{"formula": "defect chalcopyrite ZnIn₂Te₄", "experimental value": "density = 5.83 g/cm³ (defect chalcopyrite)", "xc": "r2SCAN+rVV10", "calculated density [g/cm³]": 5.72, "energy above the convex hull of competing phases [meV/atom]": -17, "cohesive energy [eV/atom]": 2.90}
{"formula": "Sr2CoSbO6", "sg": "P-1", "xc": "r2SCAN+U", "calculated density [g/cm³]": 6.06, "energy above the convex hull of competing phases [meV/atom]": 5}
{"formula": "NaSrSb", "sg": "No. 129", "xc": "r2SCAN+rVV10", "calculated density [g/cm³]": 4.04, "cohesive energy [eV/atom]": 2.96}
{"formula": "Fe3PtAl2", "sg": "P-3m1", "xc": "DFT (PBE)", "calculated density [g/cm³]": 8.97, "energy above the convex hull of competing phases [meV/atom]": 46, "cohesive energy [eV/atom]": 4.95, "N(EF) [per eV per atom]": 0.99}
{"formula": "CaBi₂Cl₂", "sg": "No. 166", "xc": "rev-vdW-DF2", "calculated density [g/cm³]": 5.25, "energy above the convex hull of competing phases [meV/atom]": 85}
{"formula": "Sb2O3", "sg": "Pnma", "experimental value": "Sb2O3 (phase not stated): density = 5.5 g/cm³, cohesive energy = 4.14 eV per atom (heats of formation)", "xc": "r2SCAN+rVV10", "calculated density [g/cm³]": 5.61, "energy above the convex hull of competing phases [meV/atom]": 20, "cohesive energy [eV/atom]": 4.26}
{"formula": "Cu₆GeWS₈", "sg": "No. 216", "experimental value": "Cu6GeWS8 (catamarcaite, hexagonal, P63mc): density = 4.892 g/cm³ (calculated from X-ray cell)", "xc": "r2SCAN meta-GGA", "calculated density [g/cm³]": 4.91, "energy above the convex hull of competing phases [meV/atom]": -12, "cohesive energy [eV/atom]": 4.16}
{"formula": "RaBaAu", "sg": "R3m", "xc": "r2SCAN meta-GGA", "calculated density [g/cm³]": 5.93, "energy above the convex hull of competing phases [meV/atom]": 8, "cohesive energy [eV/atom]": 2.84, "N(EF) [per eV per atom]": 0.95}
{"formula": "Ge(TeO₃)₂", "sg": "No. 4", "xc": "r2SCAN meta-GGA", "calculated density [g/cm³]": 5.42, "energy above the convex hull of competing phases [meV/atom]": 55, "cohesive energy [eV/atom]": 4.10}
{"formula": "TiSb2O5", "sg": "C2/c", "xc": "r2SCAN meta-GGA", "calculated density [g/cm³]": 5.19, "cohesive energy [eV/atom]": 5.06}
{"formula": "Sr₂Pb₃In₆Te₅", "sg": "No. 123", "xc": "r2SCAN+rVV10", "calculated density [g/cm³]": 6.83, "cohesive energy [eV/atom]": 3.23, "N(EF) [per eV per atom]": 0.221}
{"formula": "InHf4N3", "sg": "P63/mmc", "xc": "r2SCAN meta-GGA", "calculated density [g/cm³]": 12.79, "energy above the convex hull of competing phases [meV/atom]": 6, "cohesive energy [eV/atom]": 6.80, "N(EF) [per eV per atom]": 0.22}
{"formula": "PbGeS₃", "sg": "No. 14", "experimental value": "density = 5.05 g/cm³ (monoclinic)", "xc": "r2SCAN meta-GGA", "calculated density [g/cm³]": 4.59, "energy above the convex hull of competing phases [meV/atom]": 15, "cohesive energy [eV/atom]": 3.64}
{"formula": "K₃TbF₆", "sg": "No. 146", "xc": "r2SCAN meta-GGA", "calculated density [g/cm³]": 3.36, "energy above the convex hull of competing phases [meV/atom]": 40}
{"formula": "HfTaN₂", "sg": "No. 194", "xc": "r2SCAN meta-GGA", "calculated density [g/cm³]": 14.56, "energy above the convex hull of competing phases [meV/atom]": 171, "cohesive energy [eV/atom]": 7.44, "N(EF) [per eV per atom]": 0.45}
{"formula": "RbGeAs", "sg": "No. 186", "xc": "r2SCAN meta-GGA", "calculated density [g/cm³]": 4.43, "energy above the convex hull of competing phases [meV/atom]": 70, "cohesive energy [eV/atom]": 2.86}
{"formula": "CsDy₂Cu₃S₅", "sg": "No. 36", "xc": "r2SCAN meta-GGA", "calculated density [g/cm³]": 5.71}
{"formula": "RbAu", "sg": "Pm-3m", "experimental value": "density = 6.78 g/cm³ (CsCl type)", "xc": "r2SCAN+rVV10", "calculated density [g/cm³]": 7.17, "energy above the convex hull of competing phases [meV/atom]": 20, "cohesive energy [eV/atom]": 2.56}
{"formula": "Ba₂Pd₄Sb₂Te", "sg": "No. 164", "xc": "r2SCAN meta-GGA", "calculated density [g/cm³]": 7.50, "energy above the convex hull of competing phases [meV/atom]": 56, "cohesive energy [eV/atom]": 4.06, "N(EF) [per eV per atom]": 0.41}
{"formula": "Nb₄NiP", "sg": "No. 125", "xc": "r2SCAN meta-GGA", "calculated density [g/cm³]": 8.18, "cohesive energy [eV/atom]": 6.23, "N(EF) [per eV per atom]": 0.751}
{"formula": "Ca₂Ta₂O₇", "sg": "No. 4", "xc": "r2SCAN meta-GGA", "calculated density [g/cm³]": 6.55, "energy above the convex hull of competing phases [meV/atom]": -9, "cohesive energy [eV/atom]": 6.96}
{"formula": "BiSeCl", "sg": "Pnma", "xc": "r2SCAN+D4", "calculated density [g/cm³]": 5.75, "energy above the convex hull of competing phases [meV/atom]": 18}
{"formula": "B2 NiBe", "experimental value": "density = 6.25 g/cm³ (B2)", "xc": "r2SCAN meta-GGA", "calculated density [g/cm³]": 6.48, "energy above the convex hull of competing phases [meV/atom]": -81, "cohesive energy [eV/atom]": 4.69, "N(EF) [per eV per atom]": 0.53}
{"formula": "ordered Zr₀.₅Ti₀.₅S₂", "sg": "No. 10", "xc": "r2SCAN+rVV10", "calculated density [g/cm³]": 3.51, "energy above the convex hull of competing phases [meV/atom]": 23, "cohesive energy [eV/atom]": 5.50}
{"formula": "ErNb₄C₅", "sg": "No. 166", "xc": "DFT (PBEsol)", "calculated density [g/cm³]": 8.56, "N(EF) [per eV per atom]": 0.32}
{"formula": "CaGa₃", "sg": "No. 221", "xc": "DFT (PBEsol)", "calculated density [g/cm³]": 5.39, "N(EF) [per eV per atom]": 0.38}
{"formula": "PbZn2S2", "sg": "P3m1", "xc": "DFT (PBEsol)", "calculated density [g/cm³]": 5.98, "N(EF) [per eV per atom]": 0.14}
{"formula": "HfBe2H2", "sg": "P6/mmm", "xc": "rev-vdW-DF2", "calculated density [g/cm³]": 8.21, "energy above the convex hull of competing phases [meV/atom]": 92, "N(EF) [per eV per atom]": 0.06}
{"formula": "NaSnP", "sg": "R3m", "xc": "r2SCAN meta-GGA", "calculated density [g/cm³]": 3.68, "energy above the convex hull of competing phases [meV/atom]": 25}
{"formula": "Li2TlInO4", "sg": "I-4m2", "xc": "r2SCAN meta-GGA", "calculated density [g/cm³]": 7.18, "cohesive energy [eV/atom]": 3.96}
{"formula": "LiAlSiSe4", "sg": "I222", "xc": "r2SCAN+rVV10", "calculated density [g/cm³]": 3.54, "energy above the convex hull of competing phases [meV/atom]": 32, "cohesive energy [eV/atom]": 3.89}
{"formula": "Li₂CuSiP", "sg": "No. 25", "xc": "r2SCAN meta-GGA", "calculated density [g/cm³]": 2.59, "energy above the convex hull of competing phases [meV/atom]": 566, "cohesive energy [eV/atom]": 2.96, "N(EF) [per eV per atom]": 0.55}